First-principles data

Compound & Space group & Case & Method & Remark & Result \\
\hline
Mg2Sc3Ag3 & C2/m & neutral Sc vacancy (next to 8 Ag and 6 Sc), 32-atom cell & r²SCAN & - & mean outward displacement of first-shell atoms from the defect site 0.038 Å; displacement d$_{max}$ of the most displaced host atom 0.756 Å \\
orthorhombic VCu$_3$S$_2$Te$_2$ & Cmm2 & Ag on the Cu site (site 2 of 2), 1 in 12 & r²SCAN+rVV10 & - & calculated largest spacing between adjacent energy levels near the Fermi level 0.662 eV; calculated energy gap between occupied and unoccupied states 0.662 eV \\
Al2VO5 & Cmcm & (001) surface, 14.3 Å film & HSE06 & doubtful & E$_{vac}$ − E$_{CBM}$ 5.7 eV \\
hexagonal Zn$_3$Ir$_2$Ti$_3$ & P$\bar{6}$2m & - & PBEsol & - & min. optical phonon freq. at Γ (imag. as negative) 95.05 cm⁻¹ \\
rhombohedral Cd$_2$Mg$_2$SeTe$_3$ & R3m & vanadium on the Cd site (next to 4 Te), 1 in 8 & r²SCAN+rVV10 & doubtful: the run may have ended in a false, metastable or unconverged electronic or spin state & total magnetic moment per cell 2.926 μ_B; maximum atom-resolved spin moment 2.566 μ_B \\
Cu3AsS4 & P-43m & Nb substituting for Cu, 1 in 12 & rev-vdW-DF2 & doubtful: the average over energy may be far from the value at the Fermi level itself, and can even change the other way & mean density of states in a window of roughly ±0.4 eV centred on E$_F$ 0.345 states/eV per atom \\
tetragonal WCs$_2$OBrCl$_4$ & I4mm & - & r²SCAN & - & formation energy referenced to the I4mm phases of Cs$_2$WOBr$_5$ and Cs$_2$WOCl$_5$ 4.551 meV per atom \\
Ba4CaAg & P4/mmm & - & PBEsol & - & calculated E$_g$ 0.0 eV \\
tetragonal PdRh$_2$Si$_2$ & P4/mbm & - & r²SCAN & - & mean density of states in a window of roughly ±0.2 eV centred on E$_F$ 0.365 states/eV per atom \\
monoclinic AlGa$_3$As$_4$ & P2$_1$ & Cd on the Ga site (site 3 of 3), 1 in 12 & r²SCAN & - & calculated energy gap between occupied and unoccupied states 0.000 eV \\
LiMoOsAl & F-43m & In substituting for Al, 1 in 8 & PBEsol & - & mean density of states in a window of roughly ±0.4 eV centred on E$_F$ 0.233 states/eV per atom \\
MgCdI4 & P2/m & - & r²SCAN & doubtful: it includes the strain energy of another functional's geometry & heat of formation -1.1 eV/atom \\